DFT results

formula; symmetry; case; theory; remark; result
TbMn4Si2; Cmmm; -; DFT-r2SCAN; -; "density 6.61 g/cc; energy relative to competing phases 21 meV/atom; total DOS at the Fermi energy 0.32 per eV per atom"
BaNd2ZnO5; I4/mcm, #140; face: (1 1 2), atoms: as cut; a search for surface states (r²SCAN); 4f levels left out; calculated electronic gap of the surface 1.53 eV
CsCl-type ruthenium monosilicide; -; (211)-oriented surface; r²SCAN+rVV10; -; γ_surf 2.4 J m⁻²
Gd8Ga7BO24; P-1, #2; -; DFT-HSE06; -; calculated band gap in the presence of spin-orbit coupling 5.16 eV
InMo3Te3; P63/m, #176; (10-10)-oriented surface; DFT-r2SCAN; on (10−10), next to In; r2SCAN dissociative adsorption energy of NH3 (adjacent fragments) 0.90 eV
MgF2 (magnesium fluoride); Pbcn, #60; Cu in an interstitial position (Cu_i); r²SCAN, against HSE06's band edges; -; "defect donor level below the conduction band edge 1.62 eV; min(ET − EV, EC − ET) for the deepest defect level 4.03 eV; acceptor energy level EA measured from the top of the valence band 8.04 eV"
Sc2O; R-3m, #166; -; DFT-r2SCAN; -; net magnetization 0.0 μB/atom
ordered Y2Te2.5S0.5; C2/m, #12; -; r²SCAN+rVV10; -; average volume per atom 32 Å3/atom
Na4CrO5; I4, #79; element: O, face: (1 1 0); r²SCAN+U; -; energy to create one oxygen vacancy on a crystal facet 1.05 eV
Li2Nb4O11; Cc, #9; non-spin-polarized; r²SCANh; -; formation enthalpy -2.8 eV atom⁻¹
Cs3OBr; P63/mmc, #194; -; r²SCAN+rVV10; -; average volume per atom 36 Å3/atom
LaCoIn4; Cmcm, #63; -; DFT-r2SCAN; -; net magnetization 0.0 μB/atom
beta-Y2Si2O7; C2/m; -; DFT-r2SCAN; -; "self-trapped hole level depth 2.56 eV; hole self-trapping energy 0.956 eV"
Y12Ni6Ge; Im-3, #204; -; DFT-r2SCAN; -; "density 5.48 g/cc; energy relative to competing phases 25 meV/atom; cohesive energy (E_coh) 4.63 eV atom⁻¹; total DOS at the Fermi energy 0.89 per eV per atom"
BiAsTeSe2; R3m; -; HSE06+D3; -; "calculated minimum direct band gap 0.38 eV; calculated band gap in the presence of spin-orbit coupling 0.12 eV; density 7.36 g/cc; energy relative to competing phases 6 meV/atom"
Sc8C5; R-3m, #166; (01-12)-oriented surface; r²SCAN+rVV10; -; γ_surf 1.4 J m⁻²